Computed values

r²SCAN predicts that a (112)-oriented surface of SrIn₄ (space group I4/mmm) (In-terminated, with SrIn₂ beneath) has an E_surf of 0.44 J m-2.
r²SCAN predicts that the (001) surface of Ca5Mg4Rh4 (space group I4/m) (ending in Ca5Mg4Rh4 over Ca5Mg4Rh4) has an E_surf of 0.92 J m-2.